Computed values

We ran TASK on N on O's site near the interface of SiO2 on Si3N4 (1.4 Å into the amorphous SiO2 from interface 2, at a site bonded to 2 Si) (remark: one site in one model; the same calculation in HSE06 missed its lab check) and found that its trap energy E_T − E_V for the 0/-1 transition, with respect to the a-Si₃N₄ valence band is 0.66 eV.